1. ruthenium monosilicide (RuSi) [Pm-3m], randomly distributed substitutional Cl on Si sites, 6.1 defects per 100 lattice sites, i.e. 12% of the Si sublattice: DFT-PBEsol Fermi-level DOS per atom 0.32 states/(eV atom)